DFT-r2SCAN gives niobium(III) nitride (Fm$\bar{3}$m) (compressive loading in the [111] direction, uniaxial stress state) (remark: in r2SCAN the structure is unstable, or nearly so, even before it's strained) a bond distance r_Nb–N (bond stretched most by the load, compressive strain 19%) of 2.215 Å and a bond distance r_Nb–N (bond stretched most by the load, compressive strain 20%) of 2.219 Å.